* amorphous indium zinc oxide with an atomic In:Zn ratio of 1:2, O atom (neighbours Zn at 2.00 Å (which has 4 O), In at 2.09 Å (5 O), In at 2.21 Å (6 O), Zn at 2.33 Å (5 O)), defect-free, melt-quenched sample 1, broadened by 1 eV, energy scale aligned to the experimental peak of ZnO: r²SCAN with half a core hole (remark: not checked against measurements; a learned potential made the glass) O K-edge XANES peak height (absolute cross section, peak 1 of 4) 1.18 Mb, O K-edge absorption cross section at the 2nd of 4 peaks 0.84 Mb, O K-edge absorption cross section at the 3rd of 4 peaks 0.90 Mb, O K-edge absorption cross section at the 4th of 4 peaks 0.45 Mb
* amorphous indium gallium oxide with an atomic In:Ga ratio of 2:1, O atom (neighbours Ga at 2.03 Å (which has 5 O), In at 2.08 Å (4 O), In at 2.14 Å (6 O); 2.39 Å from the defect) at an O vacancy (charge +2; the missing O was bonded to 4 In; nearest metals In at 2.2 Å, In at 2.4 Å, In at 2.6 Å, In at 2.7 Å and In at 3.5 Å), broadened by 1 eV, energy scale aligned to the experimental peak of ZnO: LAK with a full core hole on r²SCAN geometries (remark: not checked against measurements; a learned potential made the glass) O K-edge XANES peak height (absolute cross section, peak 1 of 4) 0.86 Mb, O K-edge absorption cross section at the 2nd of 4 peaks 0.67 Mb, O K-edge absorption cross section at the 3rd of 4 peaks 0.71 Mb, O K-edge absorption cross section at the 4th of 4 peaks 0.57 Mb
* amorphous indium zinc oxide with an atomic In:Zn ratio of 2:1, O atom (neighbours In at 2.02 Å (which has 4 O), In at 2.08 Å (5 O), In at 2.32 Å (6 O), In at 2.44 Å (6 O); 2.48 Å from the defect) at an O vacancy (charge +2; the missing O was bonded to 3 In; nearest metals In at 2.3 Å, In at 2.3 Å, In at 2.4 Å, Zn at 3.1 Å and In at 3.6 Å), broadened by 1 eV, energy scale aligned to the experimental peak of ZnO: LAK with a full core hole on r²SCAN geometries (remark: not checked against measurements; a learned potential made the glass) O K-edge XANES peak height (absolute cross section, peak 1 of 3) 0.30 Mb, O K-edge absorption cross section at the 2nd of 3 peaks 1.01 Mb, O K-edge absorption cross section at the 3rd of 3 peaks 0.71 Mb
* a-InGaZnO4 (cooling rate 270 K/ps), O atom (neighbours Ga at 1.83 Å (which has 4 O), Zn at 1.89 Å (4 O), Ga at 1.92 Å (5 O)), defect-free, melt-quenched sample 8, broadened by 1 eV, energy scale aligned to the experimental peak of ZnO: LAK with a full core hole on r²SCAN geometries (remark: not checked against measurements; a learned potential made the glass) O K-edge XANES peak height (absolute cross section, peak 1 of 3) 1.09 Mb, O K-edge absorption cross section at the 2nd of 3 peaks 0.66 Mb, O K-edge absorption cross section at the 3rd of 3 peaks 0.42 Mb